DFT results

compound & space group & system & functional & remark & energy of substitution [eV] \\
\hline
CoNi$_3$Si$_8$ & Cmmm, #65 & substitutional Ge on the Si site (next to 2 Co, 2 Ni and 6 Si), 1 in 16 & PET-OMat-S (machine-learned potential) & - & 0.6 \\
BaSrTi2O6 & P4mm & Zr substituting for Ti (6-fold site), 1 in 6 & r2SCAN+rVV10 & doubtful: it includes the strain energy of another functional's geometry & -0.6 \\